Simulation summary

Formula	Symmetry	System	Functional	Remark	Computed VBM–CBM gap [eV]	lab value
CaNi4O8 (calcium nickel oxide)	#166	uniaxially strained by -0.5% along [0001]	HISS	-	2.29	-
RbTcF6 (rubidium technetium fluoride)	#225	-	PBEsol+DMFT	doubtful: the run may have ended in a false, metastable or unconverged electronic or spin state	0.00	-
ordered In0.5Al0.5N	#160	(10-10) biaxial strain, ε = +1.6%	DD-RSH-CAM	-	1.82	In0.5Al0.5N (alloy, wurtzite, P63mc): optical gap 2.56 eV (film, sputtered on sapphire, degenerate n-type 10^20-10^21 cm-3, Burstein-Moss shifted)
BaP (barium phosphide)	#12	-	DFT-HSE06	-	0.41	-